DFT results

formula & space group & method & result \\
\hline
CrI2Br & C2/m, monoclinic & r²SCAN+U+rVV10 & Cr–Br nearest-neighbor distance 2.53 Å; Cr–I nearest-neighbor distance 2.72 Å \\
Th2Fe2Sn2C & C2/m & DFT (r2SCAN) & Fe–C nearest-neighbor distance 1.83 Å; Fe–Sn nearest-neighbor distance 2.61 Å; Th–C nearest-neighbor distance 2.73 Å \\
YCoGa3Ge & I4mm, tetragonal & DFT (r2SCAN) & Co–Ge nearest-neighbor distance 2.23 Å; Co–Ga nearest-neighbor distance 2.28 Å; Y–Ge nearest-neighbor distance 2.94 Å \\
HfZrPd4Al2 & P-6m2 & DFT (r2SCAN) & Pd–Al nearest-neighbor distance 2.57 Å; Hf–Pd nearest-neighbor distance 2.84 Å; Zr–Pd nearest-neighbor distance 2.85 Å \\
ordered YNi2As0.5P1.5 & P-4m2, tetragonal & DFT (r2SCAN) & Ni–P nearest-neighbor distance 2.25 Å; Ni–As nearest-neighbor distance 2.30 Å; Y–Ni nearest-neighbor distance 3.00 Å \\
FrRb2Au3 & P4/mmm, tetragonal & DFT (r2SCAN) & Rb–Au nearest-neighbor distance 3.55 Å; Fr–Au nearest-neighbor distance 3.74 Å \\
Rb2Tl4O7 & P-31m, trigonal & DFT (r2SCAN) & Tl–O nearest-neighbor distance 2.11 Å; Rb–O nearest-neighbor distance 3.09 Å \\
ScHf7 & Immm, orthorhombic & DFT (r2SCAN) & first-neighbor distance r(Hf–Hf) 2.98 Å; first-neighbor distance r(Sc–Sc) 3.12 Å \\
Fr2RuO2F4 & C2/m, monoclinic & DFT (r2SCAN) & Ru–O nearest-neighbor distance 1.72 Å; Ru–F nearest-neighbor distance 1.98 Å; Fr–F nearest-neighbor distance 3.18 Å \\
LaRu & P6_3/mmc, hexagonal & DFT (r2SCAN) & first-neighbor distance r(Ru–Ru) 2.42 Å; La–Ru nearest-neighbor distance 3.09 Å \\
K2CuBr4 & P4/mmm, tetragonal & r²SCAN+U+rVV10 & Cu–Br nearest-neighbor distance 2.43 Å; K–Br nearest-neighbor distance 3.36 Å \\
BaAu4Zn6 & P-6m2, hexagonal & DFT (r2SCAN) & Au–Zn nearest-neighbor distance 2.63 Å; Ba–Au nearest-neighbor distance 3.37 Å \\